Calculated properties

cubic diamond (carbon), substitutional N dopant (N_C), ground-state configuration in each charge state; hybrid DFT (HSE06); lowest principal value of the elastic dipole (positive if it expands the crystal) (charge -1, Fermi level at the valence band top) -4.5 eV; middle principal value of the elastic dipole (positive if it expands the crystal) (charge -1, Fermi level at the valence band top) -4.5 eV; highest principal value of the elastic dipole (positive if it expands the crystal) (charge -1, Fermi level at the valence band top) 29.7 eV
hcp Co (P63/mmc), Re on Co's site; DFT (PBEsol) (remark: the same calculation in RPBE missed its lab check); lowest principal value of the elastic dipole (positive if it expands the crystal) 1.9 eV; middle principal value of the elastic dipole (positive if it expands the crystal) 4.2 eV; highest principal value of the elastic dipole (positive if it expands the crystal) 4.2 eV